Computed values

compound & method & relative energy (quartz form = 0) [kJ/mol per T] \\
\hline
SiO$_2$ (ATO, 370 K, 4 bar) & PBE-D3(BJ) & 8.5 \\